Calculated properties

formula & space group & system & theory & remark & result \\
\hline
PdPtSi & Pnma & - & DFT (r2SCAN) & - & field gradient Vzz (Pt) -4.55 ×10²¹ V/m²; field gradient's asymmetry (Pt) 0.22 \\
ScCoIr2B & P4/mmm & 193Ir Mössbauer effect & DFT (r2SCAN) & - & quadrupole splitting (Ir) -2.99 mm/s; field gradient Vzz (Ir) -19.1 ×10²¹ V/m²; field gradient's asymmetry (Ir) 0.30 \\
ZrAuSn2 & P4/mmm & - & DFT (r2SCAN) & - & field gradient Vzz (Au) 13.8 ×10²¹ V/m²; field gradient's asymmetry (Au) 0.00 \\
RbRhIrSb2 & I-4m2 & - & r2SCAN+rVV10 & - & field gradient Vzz (Ir) 10.6 ×10²¹ V/m²; field gradient's asymmetry (Ir) 0.00; quadrupole coupling size (Ir) 209 MHz; highest NQR line (Ir) 105 MHz \\
Bi2MnTeO8 & C2/m & - & r2SCAN+U & - & log moment slope with log volume 0.33; hydrostatic bulk modulus 122 GPa \\
VRuGe & P-3m1 & - & r2SCAN with spin–orbit coupling & - & orbital moments (spins along [120], Ru) 0.013 μB \\
rock-salt PbTe & Fm-3m & Tl on Pb's site & DD-RSH-CAM & further charges may be stable & transition level above valence band (0/-1) 0.00 eV; transition level below conduction band (0/-1) 0.93 eV \\
CoNiAl2 & P4/mmm & - & r2SCAN with spin–orbit coupling & - & magnetic anisotropy constant 0.040 MJ/m³; magnetic anisotropy energy 0.012 meV per magnetic atom; magnetic anisotropy field 0.39 T; magnetic hardness parameter 0.86; bound on the energy product 13 kJ/m³ \\
orthorhombic Bi2SiO5(110) deposited on tetragonal Ga2AsP(112) [zincblende (110)] & - & - & r2SCAN+rVV10 with HSE06 band edges & this method missed its lab check & conduction offset (film less substrate) -0.70 eV \\
Ti12NiIn3 & P4/mmm & - & DFT (r2SCAN) & - & magnetic moment 1.04 μB/atom \\
LaCoN3 & P-1 & - & DFT (r2SCAN) & - & rms displacement at 298 K (La, a) 0.088 Å; rms displacement at 298 K (La, b) 0.098 Å; rms displacement at 298 K (La, c) 0.090 Å; rms displacement at 298 K (Co, a) 0.108 Å; rms displacement at 298 K (Co, b) 0.084 Å; rms displacement at 298 K (Co, c) 0.099 Å \\
TiTaPt2 & Cmmm & - & DFT (r2SCAN) & - & field gradient's asymmetry (Ta) 0.46 \\